First-principles data

When O-covered buckled-dimer Si₀.₅Ge₀.₅(100)-p(2×2) (0.8 O per nm², starting from the bare surface) (in-plane supercell area: 1.23 nm2) is calculated with r2SCAN+rVV10 (remark: a rebuilt layer, which a real surface needn't reach; one random arrangement of the alloy; this method missed its lab check on level shifts), the valence band maximum of the slab's upper half relative to vacuum is -5.30 eV and the LUMO energy of the top half of the slab with respect to the vacuum level is -4.62 eV.
When initially bare α-quartz SiO2(0001), closed by siloxane bridges, after replacing 0.7 O per nm² by S (in-plane supercell area: 1.44 nm2) is calculated with r2SCAN+rVV10, the valence band maximum of the slab's upper half relative to vacuum is -7.52 eV and the LUMO energy of the top half of the slab with respect to the vacuum level is -1.50 eV.
We ran HSE06//r2SCAN+rVV10 on initially bare hexagonal La2O3(0001), after replacing 5.8 O per nm² by 2 F each (1.20 nm² cell) (remark: a rebuilt layer, which a real surface needn't reach; the slab may be too thin) and found that its valence band maximum of the slab's upper half relative to vacuum is -6.45 eV and its LUMO energy of the top half of the slab with respect to the vacuum level is -1.22 eV.
We ran r2SCAN+rVV10 on initially bare GaAs(110), after adsorbing 26.6 O per nm² (1.35 nm² cell) (remark: a rebuilt layer, which a real surface needn't reach; this method missed its lab check on level shifts) and found that its valence band maximum of the slab's upper half relative to vacuum is -5.43 eV and its LUMO energy of the top half of the slab with respect to the vacuum level is -3.65 eV.
When tetragonal SrTiO₃(001) with SrO termination, initially bare, after exchange of 9.9 O/nm², each for 2 F (in-plane supercell area: 1.21 nm2) is calculated with HSE06//r2SCAN+rVV10 (remark: a rebuilt layer, which a real surface needn't reach), the valence band maximum of the slab's upper half relative to vacuum is -6.45 eV and the LUMO energy of the top half of the slab with respect to the vacuum level is -2.33 eV.
We ran HSE06//r2SCAN+rVV10 on 26.5 O per nm² adsorbed on fully H-capped Ge(110) (one H on every topmost Ge) (in-plane supercell area: 1.36 nm2) (remark: a rebuilt layer, which a real surface needn't reach; r2SCAN+rVV10 missed its lab check on level shifts) and found that its valence band maximum of the slab's upper half relative to vacuum is -6.69 eV and its LUMO energy of the top half of the slab with respect to the vacuum level is -4.63 eV.
We ran HSE06//r2SCAN+rVV10 on initially bare 4H-SiC(11-20), after adsorbing 3.7 HBr per nm² (1.07 nm² cell) (remark: r2SCAN+rVV10 missed its lab check on level shifts) and found that its valence band maximum of the slab's upper half relative to vacuum is -6.54 eV and its LUMO energy of the top half of the slab with respect to the vacuum level is -4.03 eV.
When Si(111) with a full OH monolayer on the surface Si atoms, after 2.6 nm⁻² of the OH have been replaced by Cl (in-plane supercell area: 1.15 nm2) is calculated with r2SCAN+rVV10 (remark: this method missed its lab check on level shifts), the valence band maximum of the slab's upper half relative to vacuum is -5.07 eV and the LUMO energy of the top half of the slab with respect to the vacuum level is -3.93 eV.
When GaN(0001) with a 3/4 ratio of F to top-layer Ga, after replacement of 3.8 N per nm² with 3 F per N (in-plane supercell area: 1.05 nm2) is calculated with r2SCAN+rVV10 (remark: a rebuilt layer, which a real surface needn't reach; the polar slab has an unscreened field), the valence band maximum of the slab's upper half relative to vacuum is -8.32 eV and the LUMO energy of the top half of the slab with respect to the vacuum level is -4.92 eV.
We ran r2SCAN+rVV10 on pristine rutile GeO₂(110) after adsorption of 3.7 HCl/nm² (in-plane supercell area: 1.07 nm2) (remark: sensitive to the slab's thickness) and found that its valence band maximum of the slab's upper half relative to vacuum is -7.75 eV and its LUMO energy of the top half of the slab with respect to the vacuum level is -4.94 eV.
We ran r2SCAN+rVV10 on I/InP(110) with 10.9 I atoms nm⁻² adsorbed on the originally clean surface (in-plane supercell area: 1.47 nm2) (remark: a rebuilt layer, which a real surface needn't reach; this method missed its lab check on level shifts) and found that its valence band maximum of the slab's upper half relative to vacuum is -5.81 eV and its LUMO energy of the top half of the slab with respect to the vacuum level is -5.07 eV.
When fluorinated rutile TiO₂(110) in a reconstructed form, with terminal F and bridging F, after 2.6 O nm⁻² were each exchanged for 2 F (in-plane supercell area: 1.15 nm2) is calculated with r2SCAN+rVV10 (remark: a rebuilt layer, which a real surface needn't reach; sensitive to the slab's thickness), the valence band maximum of the slab's upper half relative to vacuum is -9.23 eV and the LUMO energy of the top half of the slab with respect to the vacuum level is -5.95 eV.
When β-Si₃N₄(0001) with 6.0 NH₂ and 6.0 NH per nm², after adsorbing 0.7 HF per nm² (in-plane supercell area: 1.50 nm2) is calculated with r2SCAN+rVV10, the valence band maximum of the slab's upper half relative to vacuum is -4.64 eV and the LUMO energy of the top half of the slab with respect to the vacuum level is -0.62 eV.
When AlN(0001), with three F for every four top Al atoms, after adsorbing 6.0 HF per nm² (1.00 nm² cell) is calculated with HSE06//r2SCAN+rVV10 (remark: a rebuilt layer, which a real surface needn't reach; the polar slab has an unscreened field), the valence band maximum of the slab's upper half relative to vacuum is -7.85 eV.
When rearranged bare monoclinic ZrO₂(001) after adsorption of 11.2 HF/nm² (in-plane supercell area: 1.07 nm2) is calculated with HSE06//r2SCAN+rVV10 (remark: a rebuilt layer, which a real surface needn't reach), the valence band maximum of the slab's upper half relative to vacuum is -8.08 eV and the LUMO energy of the top half of the slab with respect to the vacuum level is -2.46 eV.
When bixbyite Y₂O₃(111), initially bare, in which S has replaced 1.5 O nm⁻² (in-plane supercell area: 1.94 nm2) is calculated with r2SCAN+rVV10, the valence band maximum of the slab's upper half relative to vacuum is -5.67 eV and the LUMO energy of the top half of the slab with respect to the vacuum level is -2.83 eV.
We ran r2SCAN+rVV10 on H-saturated diamond(100)-(2×1) (one H per dimer atom) bearing 1.0 adsorbed HCl per nm² (in-plane supercell area: 1.01 nm2) (remark: a rebuilt layer, which a real surface needn't reach; this method missed its lab check on level shifts) and found that its valence band maximum of the slab's upper half relative to vacuum is -4.76 eV and its LUMO energy of the top half of the slab with respect to the vacuum level is -0.55 eV.